First-principles data

DFT-LDA predicts that a (001)-oriented surface of stishovite (SiO2) (4.0 Å film) has an ionization energy of 7.21 eV. Experiment gives SiO2 (amorphous) an ionisation energy of 9.4 eV.
revPBE gives a (010)-oriented surface of monoclinic HfO2 in P21/c, monoclinic (5.2 Å film) an ionization energy of 3.64 eV.
GGA-PBE predicts that a (010)-oriented surface of SnGe2Te3 in Cm, monoclinic (6.4 Å film) has an ionization energy of 4.68 eV.
GGA-PBE gives a (11-20)-oriented surface of GeSiCSn in P3m1, trigonal (3.7 Å film) an ionization energy of 4.73 eV.
PBE+D3(BJ) gives a sheet of Zn2PI in R3m (4 layers) (remark: doubtful) an ionization energy of 3.97 eV.
GGA-PBEsol predicts that a (10-10)-oriented surface of Ce2ZrO6 in P-3m1, trigonal (6.5 Å film) has an ionization energy of 5.71 eV.
GGA-PBEsol predicts that a (11-20)-oriented surface of Pb2STe in R-3m, rhombohedral (8.7 Å film) has an ionization energy of 4.71 eV.
GGA-PBE predicts that a (010)-oriented surface of CdZnF4 in Cmmm, orthorhombic (14.0 Å film) has an ionization energy of 8.02 eV.
r2SCAN+rVV10 predicts that a 2D form of α-PbO in P4/nmm, tetragonal (1 layer) has an ionization energy of 4.83 eV.
HSE06+D3(BJ) predicts that the (11-20) surface of InAlS3 in R3c (12.7 Å film) has an ionization energy of 7.03 eV.
LAK gives a (001)-cut slab of SrTe (about 13 Å thick, with Sn for the outermost Sr) an ionization energy of 4.71 eV.
GGA-PBE gives a (11-20)-oriented surface of In3PAsSb in P3m1, trigonal (4.4 Å film) an ionization energy of 5.13 eV.
PBEsol+U predicts that the (10-11) surface of TiO2 in P6222 (3.9 Å film) has an ionization energy of 7.29 eV. Measurements on TiO2 (phase not stated) find an ionisation energy of 7.3 eV.
GGA-PBEsol gives a (11-20)-oriented surface of TiSi3C4 in P3m1, trigonal (6.3 Å film) an ionization energy of 5.02 eV.
GGA-PBE gives a (10-11)-oriented surface of BaGe3 in P63/mmc, hexagonal (3.8 Å film) an ionization energy of 3.66 eV.
DFT-LDA predicts that a 2D form of MoS2 has an ionization energy of 6.17 eV.